Simulation summary

Calculations on BaPt3Cu2 [P6/mmm, hexagonal] with DFT-LDA yield a lowest optical phonon frequency at Γ (imaginary shown as negative) of 71.79 1/cm.
Calculations on MnNi6 [R-3m, rhombohedral] with MACE-MPA-0 (machine-learned potential) yield an arithmetic mean of the Voigt and Reuss shear moduli of 83.09 GPa, a Hill-averaged Young's modulus of 216.4 GPa, an elastic tensor component C11 of 310.4 GPa, an elastic tensor component C12 of 120.4 GPa, an elastic tensor component C13 of 105.4 GPa and an elastic tensor component C33 of 358.2 GPa.
Calculations on ordered Sr0.5Ca0.5F2 [P4/mmm, tetragonal] with PET-OMAD-S (machine-learned potential) yield a V/N of 15 Å^3/atom.
Calculations on PbMgS2 [P3m1] with r2SCAN meta-GGA yield a cell parameter a of 4.081 Å, a c-axis length of 7.807 Å, a ρ of 4.359 g/cm3, a mean nearest-neighbour (NN) spacing of 2.544 Å, a minimum first-shell distance around Pb of 2.747 Å and a maximum first-shell bond length around lead of 2.747 Å.
Calculations on Cu7Ag2 [P-31m, trigonal] (+4.5% shear strain between [0001] and [1-100]) with WC yield a near-Fermi-level density of states (DOS, window half-width ≈ 0.2 eV) of 0.264 states/eV per atom.
With HSE06 hybrid DFT, we obtain for hexagonal InGaO3 [P63/mmc, hexagonal] (+3.38% shear strain between [11-20] and [0001]) (remark: doubtful: the result may have an error that comes from the set-up or the analysis) a calculated VBM–CBM gap of 3.2 eV. Measurements on unstrained InGaO3 (β-Ga2O3 type, C2/m) find a band gap of 3.3 eV (approximate).
Calculations on Mo3Cr2C2N3 [I4mm, tetragonal] with PET-OMat-S (machine-learned potential) yield a V/N of 10 Å^3/atom.
Calculations on CF5NS2 [P-1, triclinic] (at 1.5 GPa) with r2SCAN meta-GGA yield a calculated VBM–CBM gap of 3.7 eV.
With optPBE-vdW, we obtain for Na2InBS4 [I-4] a V/N of 22 Å^3/atom.
With HSE06 hybrid DFT, we obtain for CsRbMgPb [Ama2] (on the lattice of CsKMgPb) a calculated VBM–CBM gap of 0.3 eV.
With r2SCAN meta-GGA, we obtain for NpPt [Cmcm, orthorhombic] (+3% biaxial strain in the (001) plane) a near-Fermi-level density of states (DOS, window half-width ≈ 0.2 eV) of 0.887 states/eV per atom, an avg. Fermi velocity v_F of 3.843 10⁵ m/s, a spin polarisation of the electronic states near the Fermi level of 36.30 %, a maximum site-projected spin moment of 3.684 μB, a strain energy of 10.59 meV/atom and an average in-plane stress (tensile positive) of 2.518 GPa.
With PET-OMAD-S+D3(BJ) (machine-learned potential), we obtain for Li4Cl2IBr [I-4] an arithmetic mean of the Voigt and Reuss shear moduli of 6.20 GPa, a Hill-averaged Young's modulus of 17.15 GPa, an elastic tensor component C11 of 28.28 GPa, an elastic tensor component C12 of 22.40 GPa, an elastic tensor component C13 of 21.85 GPa and an elastic tensor component C33 of 29.26 GPa.
With r2SCAN meta-GGA, we obtain for NiInSn [P4mm, tetragonal] (at 4 GPa) a cell parameter a of 3.101 Å, a c-axis length of 11.49 Å, a ρ of 8.780 g/cm3, a mean nearest-neighbour (NN) spacing of 2.760 Å and an average nearest-neighbor distance at the 12-coordinate Ni site of 2.827 Å.
With DFT (PBEsol), we obtain for Ba2FeH6 [Fm-3m] a directional harmonic mean hole mass ⟨1/m_h*⟩⁻¹ of 6.380 m_e, an arithmetic mean of the Voigt and Reuss shear moduli of 21.71 GPa, a Hill-averaged Young's modulus of 56.45 GPa, an elastic tensor component C11 of 87.75 GPa and an elastic tensor component C12 of 26.58 GPa.
With BEEF-vdW, we obtain for La3Rh2InGa2 [Amm2, orthorhombic] a near-Fermi-level density of states (DOS, window half-width ≈ 0.2 eV) of 0.826 states/eV per atom.
With AM05, we obtain for PdHgCu3 [C2/c] (remark: doubtful: it includes the strain energy of another functional's geometry) a formation energy of 0.0 eV atom⁻¹.